8H-SiC (uniaxially strained by -1.5% along [1-100]) was studied in DFT-LDA, where its strain energy equals 3.766 meV per atom and its uniaxial stress σ (positive in tension) equals -7.259 GPa. AuCuDy2 (Fm-3m) (+1.5% [110]/[001] shear strain) was studied in SevenNet-l3i5 (machine-learned potential), where its strain energy equals 0.385 meV per atom and its shear stress equals 0.370 GPa. Within CHGNet 0.3.0 (machine-learned potential), Ta2CaBa3O9 (P-3m1) (+1.5% [1-100]/[11-20] shear strain) is found to have a strain energy of 0.553 meV per atom and a shear stress of 0.783 GPa. Within WC, InGaPSb (Pmm2) (+3% biaxial strain in the (100) plane, other dimensions held) is found to have a strain energy of 20.40 meV per atom and an average of the two in-plane principal stresses (tension taken as positive) of 3.728 GPa. ceria (CeO2) (Fm-3m) (+1% biaxial strain in the (001) plane) was studied in PET-OMat-S+D3(BJ) (machine-learned potential), where its strain energy equals 3.110 meV per atom and its average of the two in-plane principal stresses (tension taken as positive) equals 3.718 GPa. Within PET-OMAD-S (machine-learned potential), Zn5CdSSe5 (Cm) (+3.6% [001]/[010] shear strain) is found to have a strain energy of 2.101 meV per atom and a shear stress of 0.814 GPa. Within DFT (PBEsol), GaAl2N3 (I4/mmm) (-2.4% biaxial strain in the (001) plane) is found to have a strain energy of 15.55 meV per atom and an average of the two in-plane principal stresses (tension taken as positive) of -12.49 GPa. ordered Sc0.25Al0.75N (P3m1) (biaxially strained by +0.5% in the (0001) plane) was studied in vdW-DF2, where its strain energy equals 0.590 meV per atom and its average of the two in-plane principal stresses (tension taken as positive) equals 1.700 GPa. ordered MoS0.25Te1.75 (P3m1) (uniaxially strained by -3% along [0001]) was studied in DFT-LDA, where its strain energy equals 4.655 meV per atom and its uniaxial stress σ (positive in tension) equals -2.155 GPa. Within r²SCAN+rVV10, HgCN2 (P21/c) (+3% biaxial strain in (010), no Poisson relaxation) is found to have a strain energy of 7.653 meV per atom and an average of the two in-plane principal stresses (tension taken as positive) of 2.458 GPa. Within PET-OMat-S (machine-learned potential), ScRbTe2 (R-3m) (uniaxially strained by -0.5% along [1-100]) is found to have a strain energy of 0.121 meV per atom and a uniaxial stress σ (positive in tension) of -0.216 GPa. Within DFT-LDA, BiKO2 (C2/c) (+3% biaxial strain in (010), no Poisson relaxation) (remark: doubtful: it relaxed to a cell whose proportions differ from the given one's by over 8%) is found to have a strain energy of 13.42 meV per atom and an average of the two in-plane principal stresses (tension taken as positive) of 3.865 GPa. TiGeO4 (I-4m2) (+2% biaxial strain in the (001) plane, other dimensions held) was studied in PET-OMAD-S (machine-learned potential), where its strain energy equals 11.62 meV per atom and its average of the two in-plane principal stresses (tension taken as positive) equals 7.952 GPa. Ag2AsS3 (Imm2) (biaxially strained by -4.5% in the (100) plane) was studied in DFT-LDA (remark: doubtful), where its strain energy equals 23.81 meV per atom. Within rVV10, Sn2ZrS4Se2 (P3m1) ([11-20] axis strained by +3%, remaining dimensions unchanged) is found to have a strain energy of 7.147 meV per atom and a uniaxial stress σ (positive in tension) of 3.003 GPa. CdI2-type HfSe2 (+1.5% [1-100]/[0001] shear strain) was studied in r²SCAN+D3(BJ), where its strain energy equals 0.183 meV per atom and its shear stress equals 0.148 GPa.